Simulation summary

Task: estimate the HSE06 hybrid DFT result for chalcopyrite zinc silicon phosphide in I-42d.
Answer: electron band mass 0.33 m0
Measurements on it find an electron mass of 0.4 m_e (single crystal).

Q: What does rVV10 give for triclinic C6H8Al2O4 in P-1 (uniaxial strain ∥ [001]: +1%)?
A: The electron band mass is 0.81 m0.

Task: estimate the DFT (PBEsol) result for SrAsH in R3m.
Answer: electron band mass 0.34 m0

Q: What does HSEsol+SOC give for monoclinic C4H8N12S6 in P21/c?
A: The electron band mass is 2.28 m0.

Task: estimate the r²SCAN+rVV10 result for monoclinic C10H8BrN3O2 in P21/m (remark: doubtful).
Answer: electron band mass 8.24 m0

Task: estimate the HISS result for hexagonal AsCaGaO in P63mc.
Answer: electron band mass 0.27 m0

Task: estimate the r2SCAN meta-GGA result for Zn2SSe in R3m (at 3 GPa).
Answer: electron band mass 0.17 m0

Q: What does DFT (PBEsol) give for monoclinic SSeTe2Zn4 in Cm?
A: The electron band mass is 0.11 m0.

Q: What does HSE06 hybrid DFT give for rhombohedral HfS6Se2Zr3 in R-3m?
A: The electron band mass is 0.32 m0.

Q: What does r²SCAN+D4 give for orthorhombic gallium aluminum selenide (GaAlSe3) in Cmc21?
A: The electron band mass is 0.39 m0.

Task: estimate the DFT (PBEsol) result for rhombohedral manganese tungsten oxide (Mn3WO6) in R-3 (uniaxial strain ∥ [11-20]: -1.5%) (remark: not the ground state; doubtful: the gap is so narrow that the bands may be inverted).
Answer: electron band mass 1.66 m0

Task: estimate the r2SCAN meta-GGA result for rhombohedral Mg7Se5Te2 in R3m.
Answer: electron band mass 0.22 m0

Task: estimate the HSE06 hybrid DFT result for rhombohedral sodium lutetium chloride (Na3LuCl6) in R3.
Answer: electron band mass 0.41 m0

Q: What does vdW-DF3-opt2 give for Sr2BO3Br in P321?
A: The electron band mass is 0.50 m0.

Q: What does r²SCAN+D3(BJ) give for C16H11IO in P1 (remark: doubtful)?
A: The electron band mass is 4.91 m0.

Q: What does HSE06+D3 give for rhombohedral HI2Sc in R3m (shear strain of +1.5% between the [1-100] and [0001] directions) (remark: doubtful)?
A: The electron band mass is 0.98 m0.

Task: estimate the DFT (PBEsol) result for orthorhombic magnesium zinc sulfide (Mg2Zn3S5) in Imm2 (uniaxial ε_[010] = +1%, ε⊥ = 0).
Answer: electron band mass 0.20 m0

Q: What does rev-vdW-DF2 give for monoclinic AsITe in C2/m?
A: The electron band mass is 0.20 m0.

Task: estimate the DFT (PBEsol) result for monoclinic FO2RbSe in P21/m (+1.6% (001) biaxial strain) (remark: doubtful).
Answer: electron band mass 1.16 m0

Task: estimate the DFT (PBEsol) result for monoclinic cadmium mercury beryllium telluride (Cd2HgBeTe4) in Cm.
Answer: electron band mass 0.06 m0

Q: What does DFT (PBEsol) give for rhombohedral AlCr2O6Sb in R3?
A: The electron band mass is 2.11 m0.

Task: estimate the DFT (PBEsol) result for KAuCdS2 in P2/c (-0.5% uniaxial strain along [100]).
Answer: electron band mass 0.41 m0

Task: estimate the DFT (PBEsol) result for rhombohedral lead cadmium tin selenide (Pb2Cd2SnSe5) in R-3m (R-3m configuration, 25% heteroatomic pairs) (remark: doubtful: the gap is so narrow that the bands may be inverted).
Answer: electron band mass 0.17 m0

Task: estimate the BEEF-vdW result for monoclinic Cd5S2Te4Zn in Cm.
Answer: electron band mass 0.08 m0

Q: What does r²SCAN+D3(BJ) give for triclinic Br3I in P-1 (under 2 GPa) (remark: doubtful)?
A: The electron band mass is 0.30 m0.

Task: estimate the TM result for rhombohedral lead indium tin oxide (PbIn2SnO6) in R-3 (under 1.5 GPa).
Answer: electron band mass 0.29 m0

Task: estimate the DFT (PBEsol) result for cubic AgCl6FrKLa in F-43m.
Answer: electron band mass 0.44 m0

Task: estimate the r²SCAN+D3(BJ) result for triclinic C9H5N in P-1 (-1.5% (010) biaxial strain) (remark: doubtful).
Answer: electron band mass 1.34 m0

Task: estimate the PBEsol+D3(BJ) result for monoclinic C4O2Se4 in P21/c (+1.5% (010) biaxial strain).
Answer: electron band mass 3.43 m0

Task: estimate the r²SCAN+D3(BJ) result for monoclinic S (sulfur) in C2/c (under 8 GPa).
Answer: electron band mass 0.60 m0

Task: estimate the rev-vdW-DF2 result for trigonal Mo2SSe7W2 in P3m1 (remark: doubtful).
Answer: electron band mass 0.74 m0

Task: estimate the LDA+SOC result for AlPGeS in P3m1.
Answer: electron band mass 0.51 m0